Within DFT (r2SCAN), an In atom (bonded to 6 O; to 5 O without the defect; 3.72 Å from the defect) at interstitial H (charge -1; as H on metal; nearest metals In at 1.7 Å, Ga at 2.5 Å, Ga at 2.6 Å, Ga at 3.3 Å and Ga at 3.3 Å) in amorphous multicomponent oxide with In, Ga and Zn cations in a mole ratio of 2:2:1 (remark: not checked against measurements; a learned potential made the glass; the structure isn't a minimum in HSE06; usually not the lowest form at this charge; without the cell's charged background, about 0.2 eV higher per unit of positive charge; with the core hole its sign may differ) is found to have an initial-state In 1s binding-energy shift (relative to its element's mean in the defect-free film) of -0.34 eV and an initial-state In 1s binding-energy shift (relative to the same atom without the defect) of -0.24 eV.

Within RPBE//r²SCAN+rVV10, the removal of one surface atom as SiO(g) on (2×1)-reconstructed Si0.5Ge0.5(100) surface with every dimer atom capped by a single H, after adsorbing 19.6 × 10¹⁴ O atoms/cm² (A = 1.23 nm² per surface cell) (remark: not checked against measurements; a rebuilt layer, which a real surface needn't reach; an upper bound; one random arrangement of the alloy) is found to have a removal energy (at the easiest site found, with any ligands taken from the surface) of 3.36 eV.

The F–vacancy complex (F_{O}–V_{Ga}) in beta-Ga2O3 (charge 0, spin 1, on the Ga site with 4 O at a mean 1.84 Å and the O site with 3 Ga at a mean 1.91 Å, about C1 symmetry, nucleus: Ga with 4 O at 1.83 to 1.86 Å, 6.23 Å from the atom with the most spin) was studied in hybrid DFT (HSE06), where its quadrupole coupling eQVzz/h of ⁶⁹Ga equals -21.4 MHz, its field-gradient asymmetry η equals 0.14, its net spin on the atom (in its Voronoi cell) equals -0.005 electrons, its net s spin on the atom (in its PAW sphere) equals -0.003 electrons, its net p spin on the atom (in its PAW sphere) equals -0.006 electrons and its net d spin on the atom (in its PAW sphere) equals 0.003 electrons.

Within r²SCAN+rVV10, a Pca2_1 HfO2 (100) slab in vacuum (6 cation layers) (polar along c, both faces bare) (remark: not checked against measurements) is found to have a mean cation Bader charge in cation layer 1 (counted from the surface, mean of both faces) of 2.59 e, a mean cation Bader charge in cation layer 2 (counted from the surface, mean of both faces) of 2.65 e and a mean cation Bader charge in cation layer 3 (counted from the surface, mean of both faces) of 2.66 e.